First-principles data

optB88-vdW//rev-vdW-DF2 predicts that the step Ir(acac)3* → Ir(CH$_{3}$C(O)CC(CH$_{3}$)O)(acac)2* + H* on the (111) face of iridium precovered by 3.7 NH adsorbates per nm² (1.61 nm² cell, acac: acetylacetonate) (remark: the same calculation in rev-vdW-DF2 missed its lab check on clean surfaces' barriers; the layer has a lower arrangement that the search missed; the layer rearranges into a higher form than its reference, and a lower one may exist; the search may have missed a lower arrangement of the layer) has an activation energy from the adsorbed reactant of 0.73 eV.